compound  symmetry  system  theory  remark  result
zinc-blende GaAs  F-43m  Hf on Ga's site, charge +1  PBEsol (partly with r2SCAN force constants) + T-matrix  not checked against measurements; the defect's scattering is probably a little low; a charged defect's resonance can depend on the cell's size; from a small supercell, whose images affect the defect strongly  lowest resonance frequency in phonon scattering from the phase shifts, including broad resonances 1.6 THz
gaseous GeH3(hmds)  -  name: (bis(trimethylsilyl)amino)germane  binary-encounter-Bethe (BEB) theory on G0W0 levels//ωB97X-D3(BJ)  not checked against measurements  total EI cross section (70 eV) 33.1 Å²; total EI cross section (100 eV) 31.5 Å²; total EI cross section (200 eV) 24.2 Å²; total EI cross section (500 eV) 13.8 Å²; total EI cross section (1000 eV) 8.29 Å²
monoclinic hafnium(IV) oxide  P2$_1$/c, #14  S$_\text{O}$–Zr$_\text{Hf}$ complex, charge -1, spin 1/2, on the O site with 3 Hf at a mean 2.08 Å, about C1 symmetry, nucleus: Zr with 6 O at 2.18 to 2.28 Å and 1 S at 2.40 Å, part of the defect and with the most spin  r2SCAN on HSE06 geometries  hardly checked against measurements for such a metal; the orbital term is left out, and may be large; the isotropic part lacks core polarization; in a test radical the isotropic part was over 25% off the all-electron value  ⁹¹Zr anisotropic hyperfine coupling constant b (A∥ = a + 2b) 10.3 MHz
α-diarsenic tritelluride  C2/m, #12  point defect Ag$_\text{i}$, μ$_i$ = μ$_i$(pure element) for every species  hybrid DFT (HSE06)  a lower state may be missing; not checked against measurements  formation energy ΔE$_f$ with the Fermi level at the center of the bandgap 0.39 eV; energetically most favorable charge state, Fermi level halfway between VBM and CBM 1 e; charge-state +1 formation energy (E$_F$ at the VB maximum) 0.02 eV
gaseous BMe2(OAc)  -  name: (acetato)dimethylborane  binary-encounter-Bethe (BEB) theory on Hartree-Fock orbitals with an ωB97M-V threshold  this method missed its lab check  σ$_{max}$ (total electron-impact ionization) 14.0 Å²
monoclinic P21/c Hf$_{0.5}$Zr$_{0.5}$O$_2$ co-doped with Ba (3.12%) and W (3.12%) on the cation sublattice  -  fully relaxed, single Hf$_{15}$Zr$_{15}$BaWO$_{64}$ SQS  r2SCAN+rVV10  -  Z*(Ba), mean 2.89 e; Z*(Hf), mean 5.22 e; Z*(Zr), mean 5.28 e; Z*(W), mean 6.81 e; Z*(O), mean -2.61 e
molybdenum vacancy close to the h-BN/ML-MoS$_2$ interface  -  3.1 Å from interface 2 on the monolayer MoS$_2$ side, 6-fold S-coordinated site  HSE06+D3(BJ)  one site in one model; one charge is only metastable; includes a wider rearrangement of the stack; the carrier is trapped on other atoms nearby; not converged with the cell's size; a broken-symmetry spin state; this method missed its lab check  total mass-weighted displacement, +2/+1 3.1 amu^½ Å
unfunctionalized NiAl(110)  -  ordered monolayer of the thiol C10H5F17S (R-SH → RS* + ½ H2, R = 1H,1H,2H,2H-perfluorodecyl), 2-molecule cell, 3.46 molecules/nm²  r2SCAN+rVV10 on rev-vdW-DF2 geometries  not checked against measurements  average reaction energy per adsorbate (uncoated surface and gas as reference, negative = favourable) -2.10 eV; work function of the bare surface 4.87 eV
initially bare cubic TaN(100), after replacing 7.8 N per nm² by 2 O each  -  cell area 0.77 nm²  r2SCAN+rVV10  a rebuilt layer, which a real surface needn't reach; from a provisional projection; r2SCAN+rVV10's magnetism here may be an artefact; the slab may be too thin; the starting surface has a lower form  mean ICOHP in the starting surface of the tantalum–nitrogen back bonds that remain intact, surface Ta subsequently bonded to 1 added O -3.33 eV; ⟨ICOHP⟩ of intact Ta–N backbonds, after modification, surface Ta with 1 added O -3.52 eV
cubic tantalum(IV) carbide  Fm-3m, #225  yttrium impurity atoms dissolved, chemical potentials bounded by the elemental phases or spontaneous vacancy formation, competing compounds not considered  optB86b-vdW on r2SCAN geometries  the same calculation in r2SCAN missed its lab check  equilibrium E$_a$ for Ta-vacancy-assisted diffusion from the ground-state site, Ta-rich 8.57 eV; activation energy for Ta-vacancy-mediated diffusion at equilibrium under C-rich conditions, referenced to the most stable site 7.98 eV
zinc blende boron nitride  -  Mg$_\text{B}$–Mg$_\text{B}$ complex, charge -1, spin 1/2, about C2v symmetry, nucleus: N with 3 B at 1.51 to 1.53 Å and 1 Mg at 1.84 Å, 2.75 Å from the atom with the most spin, mean of 2 alike  hybrid DFT (HSE06)  -  principal component of A(¹⁴N) with the smallest absolute value -0.21 MHz; principal component of A(¹⁴N) with the second-largest magnitude -0.26 MHz; principal ¹⁴N hyperfine coupling constant of largest magnitude 16.4 MHz; core-polarization correction to the ¹⁴N Fermi-contact hyperfine coupling -5.42 MHz
SiMe3(NMe2) adsorbed on α-cristobalite SiO2(101) with 4.9 Si-H per nm²  -  coverage 0.61 per nm², intact  HSE06-D3//r2SCAN+rVV10  not checked against measurements  adsorption energy, negative when adsorption is favourable -0.52 eV
diamond cubic Si  Fd-3m  S on Si's site next to Sb on Si's site, charge +1, C3v symmetry, atom: the defect's S, with 3 Si as neighbours  HSE06 at r2SCAN's lattice  -  highest local vibrational mode (LVM) frequency with only this atom allowed to move (64-site supercell, single-k-point sampling) 319 cm⁻¹
amorphous In-Ga-Zn oxide (In:Ga:Zn = 4:1:1)  -  Zn atom (bonded to 4 O; 3.76 Å from the defect) at an O vacancy holding one H (charge +1; as H on metal; the missing O was bonded to 3 In; nearest metals In at 2.1 Å, In at 2.2 Å, In at 2.2 Å, In at 3.0 Å and In at 3.5 Å)  LAK on r2SCAN geometries  such values missed their lab check; a learned potential made the glass  ⁶⁷Zn NQCC (C_Q) 23.0 MHz
(Zn, Hf) co-doped layered hexagonal AlN with 8.33% Zn and 8.33% Hf on the cation sites, layers held flat  -  in-plane lattice fixed to that of wurtzite (0001) at -3% biaxial strain, one Al$_{40}$Zn$_4$Hf$_4$N$_{48}$ special quasirandom structure  HSE06 on r2SCAN+rVV10 geometries  this method missed its lab check  calculated band gap (counting any defect levels) 3.4 eV
Ag substituting for one Si atom in the outermost layer of the Mo/Si-terminated tetragonal MoSi$_2$(110) surface  -  -  rev-vdW-DF2  this method missed its lab check on pure metals  ΔE$_{sub}$ (Ag from Ag(s), Si to Si(s)) 0.63 eV
cubic metallic silver  Fm-3m, #225  point defect Os$_\text{Ag}$  RPBE on r2SCAN geometries  not checked against measurements  E$_{sol}$(Os) vs. bulk Os 2.99 eV
combined attack of H$_3$PO$_4$(aq) and H$_3$O⁺(aq) that cleaves the Si–N bond in silicon nitride modeled as the cluster Si(NH$_2$)$_2$(OH)-NHSiH$_3$  -  reactants plus 3 explicit H2O, preformed etchant complex conc. 1 M, associative mechanism  ωB97M-V/SMD//B3LYP-D4  this method missed its lab check  complexation free energy at 25 °C (reactant complex minus separated reactants) -20.8 kJ/mol; first transition-state free energy referenced to the reactants at infinite separation (silicon–oxygen bond formation, 25 °C) -19.8 kJ/mol; G$_{rel}$ of the 2nd TS (H transfer, 25 °C, reference: reactants at infinite separation) -35.9 kJ/mol; ΔG(separated reactants → adduct Int2) at 25 °C -59.4 kJ/mol; Gibbs free energy of TS3 (H transfer) relative to the separated reactants at 25 °C -44.0 kJ/mol
gas-phase formation of TaF$_3$I$_2$ and HF from TaF$_4$I and HI by protonolysis  -  -  transition-state theory with Eckart tunneling on ωB97M-V//ωB97X-D3(BJ)  this method missed its lab check on rates  log10(k$_∞$/cm³ molecule⁻¹ s⁻¹) at 100 °C -19.7; log10(k$_∞$/cm³ molecule⁻¹ s⁻¹) at 200 °C -18.5; log10(k$_∞$/cm³ molecule⁻¹ s⁻¹) at 300 °C -17.6; log10(k$_∞$/cm³ molecule⁻¹ s⁻¹) at 400 °C -17.0
reaction RhCl(CO)2* → RhCl(CO)* + CO* on Si-terminated MnP-type RhSi(011) (axes b < a < c) precovered with 12.6 H per nm²  -  A = 1.58 nm²  RPBE//rev-vdW-DF2  the layer rearranges into a higher form than its reference, and a lower one may exist; it may split as it lands; the barrier may be too high, as the path starts above the reactants' lowest state; the saddle has no imaginary mode on a rigid slab  transition-state energy relative to the adsorbed reactant 1.41 eV
Mo(acac)3(ads) → Mo(CH$_3$C(O)CC(CH$_3$)O)(acac)2(ads) + H(ads) on Al-precovered Mo(110) (14.3 Al/nm²)  -  1.75 nm² cell, acac: acetylacetonate  rev-vdW-DF2  -  r(C···H) of the scissile bond in the transition structure 1.71 Å; magnitude of the TS imaginary frequency with the slab atoms held fixed 962 cm⁻¹; Bader charge on the adsorbate in the transition state (net) -2.23 e
substitutional Si on an Al site near the amorphous Al$_2$O$_3$/amorphous SiO$_2$ interface  -  4-coordinated site (all O) in amorphous Al$_2$O$_3$, 1.7 Å away from interface 2  DFT (r2SCAN)  one site in one model; shallow levels aren't counted; includes a wider rearrangement of the stack  lowest-formation-energy charge state with the Fermi level at the valence band edge of amorphous Al$_2$O$_3$ 1 e; stable charge state with the Fermi level at the conduction band minimum of a-Al$_2$O$_3$ -1 e
RhH(CO)$_4$ on CO-precovered Rh(111) (6.0 CO/nm²)  -  A = 1.01 nm²  RPBE//rev-vdW-DF2  the same calculation in rev-vdW-DF2 missed its lab check on clean surfaces; a ligand is bound by another atom than usual; an adsorbed state may be short-lived; it may split as it lands  surface binding energy of the adsorbate, E$_b$ (negative if bound) -1.05 eV
gas-phase protolysis AlH(CH3CH(CH3)O)(CH3) + H2 → AlH2(CH3CH(CH3)O) + CH4  -  -  transition-state theory with Eckart tunneling on ωB97M-V//ωB97X-D3(BJ)  this method missed its lab check on rates  log10(k$_∞$/cm³ molecule⁻¹ s⁻¹) at 100 °C -30.3; log10(k$_∞$/cm³ molecule⁻¹ s⁻¹) at 200 °C -26.6; log10(k$_∞$/cm³ molecule⁻¹ s⁻¹) at 300 °C -24.0; log10(k$_∞$/cm³ molecule⁻¹ s⁻¹) at 400 °C -22.2
H-Ge(111) surface with each top Ge atom singly terminated  -  etch step (*Ge)GeBr3 → *GeBr + GeBr2(g) (GeBr2 leaving), in-plane cell area of 1.25 nm²  r2SCAN+rVV10  -  difference in outward supercell dipole between the transition state and the starting surface (TS minus surface) -0.28 e Å; charge q on the reacting Br at the TS geometry by Hirshfeld partitioning -0.08 e; Δμ$_⊥$ per cell (outward positive, post-step minus pre-step surface, any gas product gone) 0.20 e Å
gaseous MoCp(allyl)(CO)  -  name: (allyl)(carbonyl)(cyclopentadienyl)molybdenum  G0W0@ωB97X-D3(BJ)//ωB97X-D3(BJ)  not checked against measurements; a ground state's spin is unsure  BE of occupied level 1 (levels counted from the highest, degeneracies grouped) 6.9 eV; BE of occupied level 2 (levels counted from the highest, degeneracies grouped) 7.2 eV; BE of occupied level 3 (levels counted from the highest, degeneracies grouped) 8.7 eV; BE of occupied level 4 (levels counted from the highest, degeneracies grouped) 9.6 eV; BE of occupied level 5 (levels counted from the highest, degeneracies grouped) 10.4 eV; BE of occupied level 6 (levels counted from the highest, degeneracies grouped) 12.6 eV
GaN (P63mc) with B on 6.25% of the Ga sites (2.7×10²¹ cm⁻³)  -  periodic array of neutral dopants, at the undoped r2SCAN lattice, no spin-orbit coupling  LAK on r2SCAN geometries  not checked against measurements  number of free charge carriers in the host bands per impurity atom 0.00
β-gallium sesquioxide  -  point defect Os$_\text{Ga}$, charge +1, spin 1, on the Ga site with 6 O at a mean 2.00 Å, about Cs symmetry, nucleus: Ga with 6 O at 1.92 to 2.09 Å, 3.11 Å from the atom with the most spin, mean of 2 alike  DD-PBE0 on HSE06 geometries  the isotropic part lacks core polarization  isotropic hf interaction constant a of ⁶⁹Ga -13.2 MHz; anisotropic part (A∥ − a$_{iso}$)/2 of the ⁶⁹Ga hyperfine interaction 0.44 MHz
amorphous oxide of In and Zn in the atomic ratio 1:2  -  O atom (bonded to 4 Zn; 2.44 Å from the defect) at interstitial H (charge +1; as a hydroxyl; nearest metals Zn at 2.4 Å, Zn at 2.4 Å, Zn at 2.5 Å, Zn at 2.6 Å and In at 2.8 Å)  DFT (r2SCAN)  such values missed their lab check; a learned potential made the glass  NQCC C_Q for ¹⁷O -2.61 MHz; EFG asymmetry parameter η 0.34
amorphous SiOₓ with x = 1.5 (modelled as Si44O66)  -  reaction Si-O + H2 → Si-H + H-O of one molecule with one Si-O bond, at one 1.66 Å bond picked for a low transition state, with the attacked Si bonded to 3 O and 1 Si, and the leaving O to 2 Si at an angle of 121° to the bond  PBE0-D3(BJ) on r2SCAN+rVV10 geometries  the same calculation in r2SCAN+rVV10 missed its lab check on reaction energies; the glass is a bond-switching model  Δ$_r$E relative to the infinitely separated molecule and glass, negative if exoergic 1.09 eV
α-calcium difluoride  -  boron diffusing interstitially, path: the lowest for long-range travel, charge -1  DFT (r2SCAN)  not checked against measurements  migration barrier 1.08 eV
O dangling bond (backed by one Si) near the interface of SiO2 on 3C-SiC(001)  -  3.6 angstroms inside the SiO$_2$ (amorphous) from interface 1  hybrid DFT (HSE06)  one site in one model; its depth differs with its charge; this method missed its lab check  transition level above valence band of 3C-SiC (0/-1) 1.29 eV; transition level below conduction band of 3C-SiC (0/-1) 0.94 eV; trap energy E$_T$ − E$_V$ for the 0/-1 transition, with respect to the a-SiO$_2$ valence band 3.40 eV; E$_C$ − E$_t$ (0/-1, a-SiO$_2$) 4.08 eV